r2SCAN+SOC gives Ni₉V₂As in P4/mmm, tetragonal an orbital moment μL of As for spins parallel to the c axis of 0.000 Bohr magnetons and a local orbital moment on As for spin quantisation along the a axis of 0.003 Bohr magnetons. HSE06+SOC gives p-type conduction in monoclinic potassium chlorostannate a max. power factor/τ (T = 600 K) of 20 ×10¹⁰ W/(m K² s) and a max. power factor/τ (T = 900 K) of 22 ×10¹⁰ W/(m K² s). r2SCAN+SOC predicts that IrCoZr₃ in C2/m, monoclinic has an orbital moment μL of Co for b-axis magnetisation of 0.018 Bohr magnetons, an orbital moment of Co with magnetisation in the [0.95 0 1] direction of 0.023 Bohr magnetons and an orbital moment of Ir with magnetisation in the [0.95 0 1] direction of 0.004 Bohr magnetons. r2SCAN+rVV10 predicts that the 197Au Mössbauer spectrum of La2AuTe in Cmcm has a QS(Au) of 1.52 mm/s, a principal component of the electric field gradient at the gold site of 14.3 ×10²¹ V/m² and an asymmetry parameter of the electric field gradient at Au of 0.17. DFT-r2SCAN predicts that AlBaGeH in P3m1, trigonal (at 600 K) has a specific-heat-weighted anharmonic phonon linewidth in percent of frequency of 2.6. r2SCAN with HSE06 band edges predicts that a Mg-on-Sc substitution (MgSc) in AlScLa₂O₆ in P2₁/c, monoclinic (in the growth that favours it most) has a defect formation energy at the valence band maximum (q = 0) of 1.27 eV. r2SCAN+SOC predicts that Rh₃Fe₂Mn in P4/mmm, tetragonal has an orbital moment μL of Mn for spins parallel to the c axis of 0.014 Bohr magnetons, an orbital moment μL of Fe for spins parallel to the c axis of 0.061 Bohr magnetons, a local orbital moment on Mn for spin quantisation along the a axis of 0.016 Bohr magnetons and a local orbital moment on Fe for spin quantisation along the a axis of 0.062 Bohr magnetons. r2SCAN+SOC gives MgMnPd14 in P4/mmm an orbital moment μL of Mn for spins parallel to the c axis of 0.013 Bohr magnetons and a local orbital moment on Mn for spin quantisation along the a axis of 0.015 Bohr magnetons. r2SCAN+SOC predicts that Co₂La₂Ge in C2/c, monoclinic has an orbital moment of La with magnetisation in the [0.18 0 1] direction of -0.013 Bohr magnetons, an orbital moment of Co with magnetisation in the [0.18 0 1] direction of 0.070 Bohr magnetons, an orbital moment of La with magnetisation in the [1 0 0.04] direction of -0.003 Bohr magnetons and an orbital moment of Co with magnetisation in the [1 0 0.04] direction of 0.076 Bohr magnetons. DFT-r2SCAN predicts that In₂NbTi₃N₂ in P3m1, trigonal has a bulk modulus K of 158 GPa. HSE06+SOC predicts that electrons in LiSrBi in Pnma has a peak τ-scaled power factor σS²/τ at 300 K under the constraint abs(S) ≥ 100 μV K⁻¹ of 11 ×10¹⁰ W/(m K² s). r2SCAN with HSE06 band edges gives an O-on-N substitution (ON) in TiMg₃SrN₄ in I4₁/a, tetragonal (site 16f at 0.08 0.08 0.94) (remark: further charges may be stable) a (0/+1) charge transition level above the VBM of 2.94 eV. r2SCAN+rVV10 predicts that MgHgSe2 in P21/m has a principal component of the electric field gradient at the mercury site of 55.0 ×10²¹ V/m² and an asymmetry parameter of the electric field gradient at Hg of 0.70. DFT-r2SCAN predicts that the 193Ir Mössbauer spectrum of NbNiRhIr in Pmmm has a QS(Ir) of 1.86 mm/s, a principal component of the electric field gradient at the iridium site of 11.5 ×10²¹ V/m² and an asymmetry parameter of the electric field gradient at Ir of 0.54. HSE06+SOC predicts that Al₂MgSe₄ in R-3m, rhombohedral has an intrinsic charge-carrier density (ni, 900 K) of 2.4e+14 per cm³. r2SCAN+rVV10 predicts that VOF3 in Pc has a root-mean-square displacement of fluorine atoms along a at 298 K of 0.129 angstrom, an rms displacement of F along the b axis at 298 K of 0.138 angstrom and a F c-axis RMS displacement at 298 K of 0.136 angstrom. r2SCAN with HSE06 band edges gives a F-on-O substitution (FO) in wadsleyite (dimagnesium silicate) in Imma, orthorhombic (site 4e at 0 0.25 0.78) a (0/+1) charge transition level above the VBM of 6.54 eV. DFT-r2SCAN predicts that Cu₃SiO₄ in I-42m, tetragonal has an energy of the lowest plasmon mode of 17.38 eV and a width of the hyperbolic region of 0.00 eV. DFT-r2SCAN gives NiAgBr₄ in P2/m, monoclinic a Curie–Weiss temperature of 88 K. DFT-r2SCAN gives glassy B₁₉Fe₆₇Nb₇Ti₇ (remark: a learned potential made the glass; the density missed its lab check) a mean coordination by solid-angle shells of 12.230 and a mean bond length by solid-angle shells of 2.528 Å. r2SCAN+SOC gives CoIn in P6/mmm a MAE per unit volume of -0.25 MJ/m³ and an E_MCA of -0.055 meV per magnetic atom. DFT-r2SCAN gives Al₂La₆C in Fm-3m, cubic a formation energy of -0.28 eV per atom. r2SCAN+rVV10 predicts that a TaRu (101)/NbP (001) stack (remark: the work of separation and contact potential missed their lab checks) has a work of interfacial separation of 3.34 J/m^2, a smallest cross-interface atomic separation of 2.35 angstrom and a CPD of 0.12 eV. DFT-r2SCAN predicts that AuIr₄La₂Sb₃ in P-4m2, tetragonal has a magnitude of CQ(Au) of 31.0 MHz and a highest nuclear quadrupole resonance frequency of gold of 15.5 MHz.